First-principles data

We ran r²SCAN on Ta in fcc Cu (at the Σ3 (112)[1-10] STGB) (solute coverage 1.6 atoms/nm²) (remark: this method missed its lab check) and found that its E_seg at the most stable site (reference: most stable site in bulk Cu, negative = bound) is -0.29 eV.